Compound & Case & Theory & Remark & Shortest edge length of the pseudo-cubic unit cell [Å] & b$_{pc}$ (a$_{pc}$ ≤ b$_{pc}$ ≤ c$_{pc}$) [Å] & Longest edge of the pseudocubic cell [Å] \\
\hline
antipolar Pbca phase of ZrO$_2$ with 6.25% Ti substitution on the cation sublattice & on a (001) polar-phase template at +1% epitaxial strain, in its own energetically favored orientation, one Zr$_{30}$Ti$_2$O$_{64}$ quasirandom configuration & DFT (r2SCAN) & not checked against measurements & 4.979 & 5.103 & 5.341 \\